diamond cubic Si, nearest-neighbor Au_Si–Feᵢ pair, charge +1, spin 1, about Cs symmetry, nucleus: Si with 3 Si at 2.34 to 2.35 Å, 1 Au at 2.48 Å and 1 Fe at 2.85 Å, 2.85 Å from the atom with the most spin by r2SCAN on HSE06 geometries (remark: may be spin-contaminated; the isotropic part lacks core polarization) -> ²⁹Si isotropic hyperfine coupling constant 27.0 MHz, ²⁹Si dipolar hyperfine coupling T (A∥ = a_iso + 2T) 11.7 MHz
Pt(MeCp)Me3 adsorbed on aminated monoclinic HfO2(001), with 3.8 bridging NH2 and 3.8 bridging OH per nm², coverage 0.95 per nm², intact by RPBE-D3//r2SCAN+rVV10 (remark: not checked against measurements; the surface is metastable, as it has a lower form) -> E_ad (negative values indicate attraction to the surface) -0.79 eV
amorphous Ga₂O₃, Ga atom (bonded to 4 O; to 5 O without the defect; 3.62 Å from the defect) at interstitial H (charge -1; as H on metal; nearest metals Ga at 1.6 Å, Ga at 1.8 Å, Ga at 3.3 Å, Ga at 3.3 Å and Ga at 3.4 Å) by r2SCAN meta-GGA (remark: not checked against measurements; a learned potential made the glass; usually not the lowest form at this charge; without the cell's charged background, about 0.2 eV higher per unit of positive charge; with the core hole its sign may differ) -> ΔE_B(Ga 1s, initial state) with respect to the pristine-film Ga average -0.36 eV, Ga 1s binding energy shift in the initial-state approximation, relative to the same atom without the defect 0.00 eV
4H-SiC [P6₃mc, No. 186], nearest-neighbor Be_Si–Sc_Si pair, 4H polytype, charge -2, spin 1/2, on the hexagonal site of Si and the quasi-cubic site of Si, about Cs symmetry, nucleus: Sc with 5 C at 2.10 to 2.79 Å, part of the defect, 2.11 Å from the atom with the most spin by HSE06 hybrid DFT (remark: not checked against measurements) -> scandium-45 quadrupole coupling constant (QCC) 11.7 MHz, EFG asymmetry parameter η 0.40
reaction MoH2Cp2* + H* → MoH2(Cp)* + CpH* on Mo(111) by optB88-vdW//rev-vdW-DF2 (remark: the same calculation in rev-vdW-DF2 missed its lab check; an adsorbate's ring lies on the surface, and has nearly left its metal; the saddle is only one stage's, and another may be higher; the barrier may be far too high, as the path may not begin at the reactant's lowest pose; DFT didn't follow the whole path) -> activation barrier with respect to the separately adsorbed reactants 1.91 eV
SiH₃Cl(ad) → SiH₃(ad) + Cl(ad) on RuSi(110) (CsCl prototype, Ru/Si-terminated) with PF₃ precoverage 3.1 nm⁻², 0.97 nm² cell by optB88-vdW//rev-vdW-DF2 (remark: not checked against measurements; it may split as it lands) -> ΔE_rxn (species adsorbed separately) 0.14 eV
monoclinic ZrO₂ [P2₁/c, No. 14], point defect Ba_Zr, net spin 1 μB at charge +1 and 0 μB at charge 0 by r2SCAN meta-GGA (remark: the same atoms are lower as another defect; the host also self-traps holes; such energies were too low in their lab check) -> vertical absorption energy for exciting a valence band electron to the defect at charge +1 1.39 eV
alpha-Al₂O₃ [R3̄c, No. 167], nearest-neighbor C_Al–V_Al pair, charge +1, spin 3/2, about C1 symmetry, nucleus: O with 4 Al at 1.86 to 2.04 Å, 9.98 Å from the atom with the most spin by HSE06 hybrid DFT (remark: a state with opposed spins is lower; the ground state is unsure) -> isotropic ¹⁷O hyperfine constant A_iso -9.44 MHz, anisotropic part b of the ¹⁷O hyperfine interaction (A∥ = a_iso + 2b) -7.97 MHz, C_Q(¹⁷O) 3.23 MHz, EFG asymmetry parameter η 0.64, Voronoi atomic spin population ρ 0.136 electrons, PAW-sphere s spin population of the atom 0.005 electrons
amorphous In-Zn-O with In:Zn = 2:1, H atom (neighbours Zn at 1.70 Å (which has 4 O), Zn at 1.74 Å (4 O), In at 2.39 Å (3 O); nearest O at 2.74 and 2.82 Å) at an O vacancy holding one H (charge -1; as H on metal; the missing O was bonded to 2 In and 1 Zn; nearest metals In at 1.4 Å, In at 2.0 Å, Zn at 3.1 Å, Zn at 3.2 Å and In at 3.7 Å) by HSE06 on r2SCAN geometries (remark: such values missed their lab check, which had only other elements; a learned potential made the glass; metals trap two of the electrons, and in HSE06 such forms are almost never as stable as charge +1; includes a lasting rearrangement of the glass; the sign means little, as η is near 1) -> nuclear quadrupole coupling constant C_Q of ²H -0.042 MHz, EFG asymmetry parameter η 0.94
ordered Hf₀.₅Zr₀.₅O₂ [Pc, No. 7], nearest-neighbor W_Hf–Hᵢ pair, polar orthorhombic phase, Hf and Zr in alternate (001) planes, charge -2, spin 1/2, about C1 symmetry, nucleus: Zr with 7 O at 2.05 to 2.22 Å, 3.44 Å from the atom with the most spin by r2SCAN on HSE06 geometries (remark: not checked against measurements) -> C_Q(⁹¹Zr) -14.1 MHz
the gas-phase dissociation Zr(SiMe3)(OMe)3⁺ → Zr(SiMe3)(OMe)2 + OCH3⁺ (rearranged) by ωB97M-V//ωB97X-D3(BJ) (remark: not checked against measurements) -> energy change on dissociation at 0 K 5.46 eV
interstitial O in non-crystalline Ga-Zn oxide of metal ratio Ga:Zn = 1:1, at a site where it rests at charge 0 as a peroxide ion, with O bonded to Ga at 1.93 Å, Zn at 2.02 Å, and O bonded to Zn at 1.96 Å, Zn at 1.96 Å, Fermi level at the conduction band minimum, against ½O2 by HSE06 hybrid DFT (remark: a learned potential made the glass; not checked against measurements, and a related check on crystals missed; one site in one model; may include the glass's own relaxation) -> E_form, charge state 0 1.40 eV, E_form, charge state -2 -1.45 eV
an O vacancy with added S near the interface of orthorhombic Hf0.5Zr0.5O2(100) on amorphous SiO2, 0.3 Å into the orthorhombic Hf0.5Zr0.5O2 from interface 1 by HSE06 hybrid DFT (remark: one site in one model; this method missed its lab check) -> Fermi contact coupling of 33S at the atom carrying the most spin, charge state +1 32.8 MHz
amorphous 2:1:2 indium-gallium-zinc oxide, O atom (bonded to 1 In and 2 Zn; 2.82 Å from the defect) at an O vacancy with one H 2.3 Å away (charge -1; as H on metal; the missing O was bonded to 2 In and 1 Zn; the metals nearest to the vacant site are In at 1.6 Å, In at 1.8 Å, Zn at 2.3 Å, Zn at 2.8 Å and Zn at 3.3 Å) by HSE06 on r2SCAN geometries (remark: such values missed their lab check; a learned potential made the glass; metals trap two of the electrons, and in HSE06 such forms are almost never as stable as charge +1) -> ¹⁷O quadrupolar coupling constant C_Q 6.03 MHz
amorphous In-Ga-O with In:Ga = 1:1, Ga atom (neighbours O at 1.86, 1.87 and 1.90 Å; H at 1.61 Å; nearest metal Ga at 3.18 Å; 1.61 Å from the defect) at an O vacancy holding one H (charge +1; as H on metal; the missing O was bonded to 3 In and 1 Ga; nearest metals Ga at 1.9 Å, In at 2.3 Å, In at 2.6 Å, In at 2.7 Å and Ga at 3.6 Å) by r2SCAN meta-GGA (remark: not checked against measurements; a learned potential made the glass; without the cell's charged background, about 0.2 eV higher per unit of positive charge; with the core hole its sign may differ) -> ΔE_B(Ga 1s, initial state) with respect to the pristine-film Ga average 0.93 eV, Ga 1s binding energy shift in the initial-state approximation, relative to the same atom without the defect 0.33 eV
amorphous 2:1:3 indium-gallium-zinc oxide, In atom (bonded to 6 O; 3.14 Å from the defect) at an O vacancy holding one H (charge +1; as H on metal; the missing O was bonded to 2 In and 2 Zn; nearest metals Zn at 1.8 Å, In at 2.0 Å, In at 2.5 Å, Zn at 2.7 Å and In at 3.5 Å) by LAK on r2SCAN geometries (remark: such values missed their lab check, which had only other elements; a learned potential made the glass; the sign means little, as η is near 1) -> quadrupole coupling constant C_Q of ¹¹⁵In -117 MHz
c-In₂O₃, nearest-neighbor Mg_In–Mo_In pair, in its lowest form at each charge by HSE06 hybrid DFT (remark: the supercell may bias an open shell's anisotropy; not checked against measurements) -> CTL (+2/+1) referenced to the valence band edge, cell volume changed hydrostatically by -1.5% 1.917 eV, CTL (+2/+1) referenced to the valence band edge, cell volume changed hydrostatically by +1.5% 1.989 eV, ε(+2/+1) − E_VBM at -2% (001) biaxial strain, lowest-energy orientation 1.866 eV, ε(+2/+1) − E_VBM at +2% (001) biaxial strain, lowest-energy orientation 1.954 eV, defect level E(+2/+1) − E_v in the most stable orientation, uniaxially stressed along [110] to -1% strain 1.936 eV, defect level E(+2/+1) − E_v in the most stable orientation, uniaxially stressed along [110] to +1% strain 1.944 eV
(0001) surface of β-Si₃N₄ terminated by NH₂ (6.0 nm⁻²) and NH (6.0 nm⁻²), etch step (*N)2(*NH)Si(OH) + H2O(g) + H2O(g) → (*N)(*NH)Si(OH)2 + *NH + H2O(g) (H2O breaking the Si-N back bond (to *N), with a second H2O as the proton's relay), 1.50 nm² cell by r2SCAN+rVV10 -> slab valence band maximum (VBM) including surface states, relative to vacuum, before reaction -4.49 eV, slab conduction band minimum (CBM) including surface states, relative to vacuum, before reaction -0.58 eV, highest occupied eigenvalue of the reacted slab, referenced to the vacuum level, with no gas-phase products present -4.24 eV, bottom of the slab's unoccupied states relative to vacuum at the end of the step, with any evolved gas removed -0.56 eV
free monolayer of h-BN, recoil ejection of B from the surface, kick 50° from the outward normal at a random open azimuth to the B atom, which has 3 B-N bonds to the surface and is outermost, 4.06 nm² cell at 0 K, one trajectory after a recoil of 20.46 eV by r2SCAN molecular dynamics -> maximum restoring force on the B atom 6.27 eV/Å, upward displacement of the B atom at maximum force 1.36 Å, emission angle with respect to the normal at the moment the boron escapes the surface 75 deg, kinetic energy of the outgoing boron atom transverse to the surface normal as it comes free 1.01 eV, slab kinetic energy at the moment of B escape 1.58 eV, maximum substrate atom displacement at the moment of B escape 1.03 Å
zinc-blende SiGe [F-43m], interstitial F next to interstitial O, an ordered alloy, charge 0, spin 1/2, about Cs symmetry, nucleus: Si with 4 Ge at 2.39 to 2.40 Å, 5.95 Å from the atom with the most spin by HSE06 hybrid DFT (remark: this charge is never the stable one; sensitive to the k-mesh) -> Voronoi atomic spin population ρ 0.022 electrons, PAW-sphere s spin population of the atom 0.002 electrons, p contribution to the site's PAW-sphere spin magnetisation 0.007 electrons, integrated d spin density inside the atomic PAW sphere 0.001 electrons
the aqueous cleavage of the Ta-N bond of TaO(OH)2-NHTaO(OH)2 (a cluster model of the oxidised surface of a nitride of Ta) by acid hydrolysis with H3O⁺, 3 further explicit waters, etchant at 1 mol/L, hydrolysis by r2SCAN-D4/SMD//B3LYP-D4 (remark: this method missed its lab check; the metal has fewer neighbors than in many solids, so may react far more easily than its film; the metal may hold too few waters; ωB97M-V's barriers on metals are below measured ones; forms with a further bridge, which can be much lower, were left out) -> maximum Gibbs energy rise from the reactants or any minimum to a later transition state at 25 °C 42.4 kJ mol⁻¹, lg(k/s⁻¹) per bond from Eyring theory at 25 °C and c(etchant) = 1 mol/L 5.4
gaseous Co(EtCp)(OH), name: (ethylcyclopentadienyl)(hydroxo)cobalt by ωB97X-D3(BJ) -> ZPE correction 4.184 eV
CH₃CH(CH₃)CH₃ on Al/Cu-terminated η2-CuAl(001) (axis setting b < c < a) by detailed balance with unit sticking on r2SCAN+rVV10//rev-vdW-DF2 (remark: the same calculation in rev-vdW-DF2 missed its lab check on binding energies) -> log10 of the thermal desorption rate constant k_des in s⁻¹ at 200 °C 11.2, log10 of the thermal desorption rate constant k_des in s⁻¹ at 300 °C 11.8, log10 of the thermal desorption rate constant k_des in s⁻¹ at 400 °C 12.2
zinc-blende InP [F4̄3m, No. 216], nearest-neighbor S_P–V_In pair, charge -2, atom: In with 1 S at 2.55 Å and 3 P at 2.56 Å, 2.5 Å from the defect by PBEsol ΔSCF on r2SCAN geometries (remark: such values missed their lab check, which had only other elements; one k-point can split like atoms by about 0.3 eV) -> In 3d core-level binding energy shift from the defect-free crystal -0.20 eV